| formula | case | functional | remark | result |
|---|---|---|---|---|
| amorphous In-Ga-Zn-O (In:Ga:Zn = 2:1:3) | O atom (bonded to 3 In and 1 Zn at 2.09 to 2.32 Å), defect-free, melt-quenched sample 6 | r²SCAN | such values missed their lab check; a learned potential made the glass | NQCC C_Q for ¹⁷O -2.68 MHz; EFG asymmetry parameter η 0.29 |
| non-crystalline Ga-Zn oxide of metal composition Ga:Zn = 1:1 | O atom (bonded to 2 Ga and 1 Zn; 3.16 Å from the defect) at interstitial H (charge +1; as a hydroxyl; nearest metals Ga at 2.4 Å, Zn at 2.4 Å, Ga at 2.7 Å, Ga at 2.7 Å and Zn at 2.9 Å) | HSE06 on r²SCAN geometries | such values missed their lab check; a learned potential made the glass; includes a lasting rearrangement of the glass | NQCC C_Q for ¹⁷O 4.37 MHz |
| non-crystalline In-Zn oxide of metal composition In:Zn = 1:1 | O atom (bonded to 2 In and 2 Zn; 2.89 Å from the defect) at an O vacancy (charge +2; the missing O was bonded to 2 In and 2 Zn; nearest metals In at 2.4 Å, In at 2.7 Å, Zn at 2.7 Å, Zn at 2.7 Å and Zn at 2.7 Å) | LAK on r²SCAN geometries | such values missed their lab check; a learned potential made the glass; the sign means little, as η is near 1 | NQCC C_Q for ¹⁷O -2.10 MHz |
| non-crystalline In-Zn oxide of metal composition In:Zn = 5:1 | O atom (bonded to 3 In; to 4 In without the defect; 2.51 Å from the defect) at an O vacancy (charge 0; the missing O was bonded to 3 In; nearest metals In at 1.7 Å, In at 1.8 Å, In at 2.1 Å, In at 3.5 Å and In at 3.8 Å) | LAK on r²SCAN geometries | such values missed their lab check; a learned potential made the glass; it may ionize in a larger cell | NQCC C_Q for ¹⁷O 3.06 MHz |